DFT results

NaLiB2F8 [R32, #155] / hybrid DFT (HSE06) / volume: 11.4 Å³/atom
low-cristobalite AlPO4 / DFT (PBE) / density: 2.14 g/cm³ / energy above competing phases: -96 meV/atom / cohesive energy: 5.86 eV/atom; vs observed: density = 2.28 g/cm³ (orthorhombic (pseudotetragonal), calculated from X-ray cell)
YLuCl6 [Cc, #9] / r²SCAN+rVV10 / volume: 29.1 Å³/atom
SrFeN [Cmcm] / DFT (r2SCAN) / calculated least direct gap: 0.28 eV
Be15Ni8Ta6 [Fm-3m, #225], copper interstitial / DFT (r2SCAN) / binding energy of one added Cu atom: -3.29 eV / volume that one added Cu atom takes up: 19.6 Å³ / change of the cell's net moment with one Cu atom added: 0.00 μB
FeNiBi2O6 [Pc, #7] / r²SCAN+U / largest atomic moment: 3.50 μB / magnetisation: 0.00 T / lead of parallel spins over the best other order: -12.5 meV per magnetic atom
Fe2TiI6 [C2/m] / r²SCAN+U+rVV10 / net moment: 0.00 μB/atom
BiAg2TeI3 [Cm, #8] / r²SCAN+rVV10 / volume: 35.8 Å³/atom